Simulation summary

Si(001)-(2×1)-Cl surface with the in-plane lattice strained −1.5% from its unstrained value, reaction H2(g) + Cl* → H* + HCl(g) (exchange with a surface group; the two bonds swap partners) at a surface Si atom, lateral cell area of 2.29 nm² / transition-state theory on HSE06-D3(BJ)//r2SCAN+rVV10 (remark: not checked against measurements) / log10 of the number of barrier crossings per second per free site from the gas at 1 Torr, 400 °C: -11.0 / log10 of the number of barrier crossings per second per free site from the gas at 1 Torr, 600 °C: -7.5 / log10 of the number of barrier crossings per second per free site from the gas at 1 Torr, 800 °C: -5.3 / log10 of the number of barrier crossings per second per free site from the gas at 1 Torr, 1000 °C: -3.7